r²SCAN+SOC run on In5N2PAs2 [R3m], (11-20) surface, 3.9 Å film finished: electron affinity (EA) = 3.79 eV